First-principles data

- Si(100)-2×1 surface saturated with H–Si–Si–OH dimers, all oriented the same way within a row, C atom (bonded to 3 H and C; one of 3 alike) of intact adsorbed AlEt3, coverage 0.85 × 10¹⁴ cm⁻²: r2SCAN ΔSCF on r2SCAN+rVV10 geometries (remark: not checked against measurements) carbon 1s core-electron binding energy shift (ΔCEBE) relative to the C site bonded to 3 H and one C in gaseous Al(C2H5)3 -1.77 eV, initial-state part of the C 1s shift (relative to C bonded to 3 H and C in gaseous AlEt3) -0.50 eV, final-state (screening) part of the C 1s shift (relative to C bonded to 3 H and C in gaseous AlEt3) -1.27 eV
- bare Ir(111), C atom (in CH3Zn; bonded to 3 H and Zn) of reacted ZnMe2 (split into CH3Zn (on Ir) and CH3 (on Ir)), coverage 0.98 per nm²: RPBE ΔSCF on r2SCAN+rVV10 geometries (remark: not checked against measurements; other products may be lower; a charge-transfer final state, so the main line may lie higher) core-level C 1s binding-energy shift (relative to C bonded to 3 H and Zn in gaseous ZnMe2, after adding the adsorbate-free surface's work function) -1.45 eV